Calculated properties

When Ga_C (site 1 of 3) in triclinic Cu2C3S3 [#2] (1 out of 12) is calculated with PET-OMAD-S (machine-learned potential), the substitution energy is 1.00 eV.
When Sb_Te in cubic beryllium zinc telluride (BeZn3Te4) [#215] (1 out of 16) is calculated with DFT-PBEsol (remark: doubtful), the substitution energy is 1.46 eV.
When Ni_Zn (6-fold site) in rhombohedral intermetallic Au6Zn8Sn [#148] (1 out of 16) is calculated with vdW-DF (remark: doubtful: it includes the strain energy of another functional's geometry), the substitution energy is 1.01 eV.
When Li substituting for Ga in FeCo5Ga2 [I4/mmm] (1 in 8) is calculated with DFT (r2SCAN), the substitution energy is 0.45 eV.